Calculated properties

Within r²SCAN, ScZrS (space group P4/nmm, #129) is found to have a closest Zr–S contact distance of 2.60 Å and a closest Sc–S contact distance of 2.65 Å. Y6CoCl10 (space group P-1, #2) was studied in r2SCAN+rVV10, where its closest Y–Co contact distance equals 2.49 Å and its closest Y–Cl contact distance equals 2.63 Å. Zr2Pt3Zn (space group P4mm, #99) was studied in r²SCAN, where its closest Zr–Pt contact distance equals 2.73 Å and its closest Pt–Zn contact distance equals 2.74 Å. LiNiUS3 (space group P21/m) was studied in r²SCAN, where its closest Ni–S contact distance equals 2.24 Å, its closest Li–S contact distance equals 2.50 Å and its closest U–S contact distance equals 2.70 Å. Rb2NaSnOF5 (space group I4mm) was studied in r²SCAN, where its closest Sn–O contact distance equals 1.89 Å, its closest Sn–F contact distance equals 2.03 Å, its closest Na–O contact distance equals 2.22 Å and its closest Rb–F contact distance equals 3.01 Å. Mn3Pt4Zn (space group Pmmm) was studied in r²SCAN, where its closest Mn–Pt contact distance equals 2.70 Å and its closest Pt–Zn contact distance equals 2.70 Å. Cd2RuF8 (space group C2/m) was studied in r²SCAN, where its closest Ru–F contact distance equals 1.92 Å and its closest Cd–F contact distance equals 2.18 Å. CoTh2I2 (space group C2/m, #12) was studied in r2SCAN+rVV10, where its closest Co–Th contact distance equals 2.52 Å and its closest Th–I contact distance equals 3.28 Å. Ca2Cu4SnAs3 (space group P-4m2, #115) was studied in r²SCAN, where its closest Cu–As contact distance equals 2.35 Å, its closest Cu–Sn contact distance equals 2.60 Å and its closest Ca–As contact distance equals 3.12 Å. Within r²SCAN, ordered Hf0.5Zr0.5In (space group P4/mmm, #123) is found to have a closest Hf–In contact distance of 3.12 Å and a nearest-neighbour Zr–Zr distance of 3.12 Å. Cu12AuGa3 (space group P4/mmm, #123) was studied in r²SCAN, where its closest Cu–Ga contact distance equals 2.55 Å, its nearest-neighbour Cu–Cu distance equals 2.56 Å and its closest Cu–Au contact distance equals 2.61 Å. Mg6In2Sn (space group P42/mnm, #136) was studied in r²SCAN, where its closest Mg–Sn contact distance equals 3.06 Å and its closest Mg–In contact distance equals 3.10 Å.